When polar orthorhombic (Pca21) ZrO2 with Ga on 3.12% of the cation sites and F on 1.56% of the anion sites (stress-free, one quasi-random Zr31GaO63F cell) is calculated with HSE06 (remark: not checked against measurements), the B<sub>VRH</sub> is 200 GPa and the G<sub>H</sub> is 103 GPa.
When the reaction SiH3N(CH3)2* → N(CH3)2* + SiH3* on Si/Ti-terminated C54-TiSi2(131) (axes a < b < c) is calculated with harmonic transition-state theory on optB88-vdW//rev-vdW-DF2 (remark: the same calculation in rev-vdW-DF2 missed its lab check on barriers), the log10 of the forward rate constant in s⁻¹ at 200 °C is 12.3, the log10 of the forward rate constant in s⁻¹ at 300 °C is 12.4, the log10 of the forward rate constant in s⁻¹ at 400 °C is 12.5, the log10 of the reverse rate coefficient in s⁻¹ per surface site at 300 °C, for unit coverages of the reacting species is 6.1 and the log10 of the reactive sticking coefficient at 300 °C is 0.0.
When Zr(SH)<sub>3</sub>(g) dissociating to Zr(SH)<sub>2</sub>(g) and SH(g) is calculated with B2GP-PLYP-D3(BJ)//ωB97X-D3(BJ) (remark: not checked against measurements; a ground state's spin is unsure), the BDE at 0 K is 4.05 eV.
We ran r2SCAN-D4//ωB97X-D3(BJ) on the gas-phase dissociative ionization e⁻ + Cp → C5H4⁺ (SMILES [C]1C=CC=C1) + H + 2 e⁻ (parent molecule: cyclopentadienyl radical) (remark: not checked against measurements) and found that its thermochemical threshold at 0 K is 13.07 eV.
We ran harmonic transition-state theory on optB88-vdW//rev-vdW-DF2 on the reaction SiH2OH* → SiH2* + OH* on Si-terminated Mo3Si(110) (remark: the same calculation in rev-vdW-DF2 missed its lab check on barriers) and found that its log10 of the forward rate constant in s⁻¹ at 200 °C is 10.3, its log10 of the forward rate constant in s⁻¹ at 300 °C is 10.7, its log10 of the forward rate constant in s⁻¹ at 400 °C is 10.9 and its log10 of the reverse rate coefficient in s⁻¹ per surface site at 300 °C, for unit coverages of the reacting species is 10.8.
We ran harmonic transition-state theory on r2SCAN+rVV10//rev-vdW-DF2 on CH<sub>2</sub>CHCHCH* + O* -> CH<sub>2</sub>CHCHC* + OH* on Ru (10-11) (remark: the same calculation in rev-vdW-DF2 missed its lab check on barriers) and found that its log10 of the forward rate constant in site⁻¹ s⁻¹ at 200 °C and unit coverages is 1.0, its log10 of the forward rate constant in site⁻¹ s⁻¹ at 300 °C and unit coverages is 3.2, its log10 of the forward rate constant in site⁻¹ s⁻¹ at 400 °C and unit coverages is 4.7 and its log10 of the reverse rate coefficient in s⁻¹ per surface site at 300 °C, for unit coverages of the reacting species is 1.7.
We ran B3LYP-D4/C-PCM with no outer waters on [Cu(C<sub>6</sub>H<sub>6</sub>NO<sub>6</sub>)(H<sub>2</sub>O)]2- (solvent: water) (roughly tetrahedral, singlet, ligand bound by 1 amine N and 2 carboxyl O; ligand, in any protonation state: nitrilotriacetate) and found that its shortest copper–carboxyl oxygen bond length is 2.043 Å, its longest bond distance between Cu and a carboxyl O of the ligand is 2.207 Å, its length of the bond between Cu and the amine N of the ligand is 2.247 Å and its Cu–O(water) bond distance is 2.069 Å.
We ran r2SCAN with spin–orbit coupling on Sn<sub>4</sub>As<sub>3</sub> [R-3m] (r2SCAN-relaxed structure) (remark: without dispersion, so weakly bound layers or chains may lie too far apart) and found that its resistivity–mean free path product for transport along a, constant-λ approximation is 16.3 ×10⁻¹⁶ Ω m², its ρ₀λ product along c (constant mean free path approximation) is 30.0 ×10⁻¹⁶ Ω m² and its product of bulk resistivity and electron mean free path ρ<sub>0λ</sub> (constant λ, conductivity averaged over directions) is 19.2 ×10⁻¹⁶ Ω m².
We ran PBE0-D3(BJ)//ωB97X-D3(BJ) on the gas-phase ligand exchange AlF3 + Si2H6 → AlHF2 + SiH3SiH2F (remark: not checked against measurements) and found that its ΔH<sub>rxn</sub> at 298 K is 49.2 kJ/mol.
When an isolated pair of neutral Be and Xe atoms (lowest electronic state found, relative to the separate atoms) is calculated with scalar-relativistic LDA (remark: not checked against measurements), the energy relative to the separated atoms at R = 0.4 Å is 890.5 eV, the energy relative to the separated atoms at R = 0.45 Å is 667.0 eV, the energy relative to the separated atoms at R = 0.5 Å is 507.9 eV, the energy relative to the separated atoms at R = 0.6 Å is 303.3 eV, the energy relative to the separated atoms at R = 0.7 Å is 188.1 eV and the energy relative to the separated atoms at R = 0.8 Å is 122.5 eV.
When an O atom (neighbours Zn at 1.88 Å (which has 4 O), Zn at 1.89 Å (3 O), In at 2.18 Å (6 O); 2.64 Å from the defect) at interstitial H (charge -1; as H on metal; nearest metals Ga at 1.6 Å, Zn at 1.8 Å, Zn at 2.9 Å, Zn at 3.2 Å and Zn at 3.3 Å) in InGaZnO<sub>4</sub> in the amorphous state is calculated with r2SCAN (remark: not checked against measurements; a learned potential made the glass; the structure isn't a minimum in HSE06; usually not the lowest form at this charge; without the cell's charged background, about 0.2 eV higher per unit of positive charge; with the core hole its sign may differ), the initial-state ΔBE(O 1s) vs. the O mean in the defect-free film is -0.66 eV and the initial-state O 1s core-level binding energy shift relative to the same atom in the defect-free structure is -1.03 eV.
We ran r2SCAN+rVV10 on the reaction Al* + 3 F* + 3 SiI4(g) → Al vacancy + AlI3(g) + 3 SiFI3(g) at a top Al atom (originally bonded to 4 F and 2 O) on AlOF (amorphous) (reconstructed surface, 1.39 nm² cell) (remark: this method missed its lab check on which materials etch; one site of one small amorphous model) and found that its overall reaction energy per atom removed is 4.83 eV.
When the gas-phase dissociative ionization e⁻ + InF(OH)2 → In(OH)2 + F⁺ + 2 e⁻ is calculated with CCSD(T)//ωB97X-D3(BJ) (remark: not checked against measurements), the thermochemical threshold at 0 K is 21.98 eV.
When the 180° domain wall on the (21-30) plane in wurtzite BN (IDB* with kinks 2.5 u.c. apart, migration step = shift of the existing kinks, -2% biaxial strain ⊥ c) is calculated with r2SCAN+rVV10 (remark: this method missed its lab check), the dilatation normal to the domain wall is 2 pm.
When ZnEt2 on the adsorbate-free Pd(111) surface (coverage 0.95 per nm², reacted: split into ZnC2H5 (on Pd) and C2H5 (on Pd), 1 Zn-C bond opened) is calculated with r2SCAN+rVV10, the adsorbate Bader charge (all original atoms) is 0.35 e and the adsorbate-induced work function change is -0.56 eV.
We ran r2SCAN on the coincidence interface of Ir(111) with Ti(0001) (commensurate 16:13 supercell, rotated 13.9°, with Ti strained 2.7%/2.7%) (remark: an idealized interface; the interface's composition is only metastable) and found that its lowest formation energy of an interfacial Ir vacancy (against bulk Ir) is 1.18 eV.